DFT results

Ga$_{4}$PtKGe$_{2}$ in R-3m, (0001) surface / r2SCAN+rVV10 / E$_{surf}$: 0.6 J m-2
Ag$_{4}$NiTi$_{4}$ in I4/mmm, (001) surface / r²SCAN / E$_{surf}$: 1.0 J m-2
SnHfO$_{4}$ in Amm2, (010) surface / r²SCAN / E$_{surf}$: 1.2 J m-2
Al$_{13}$Zr$_{5}$Ge$_{2}$ in I4/m, (101) surface / r²SCAN / E$_{surf}$: 1.7 J m-2